PBEsol predicts that Cl randomly substituted for W in cubic W [#229] (6.0 per 100 lattice sites) (remark: many defects may have changed form on relaxing) has a typical dNN(Cl–Cl) of 3.15 Å, a typical separation of Cl from its nearest W neighbour of 2.41 Å and a typical dNN(W–W) of 2.69 Å.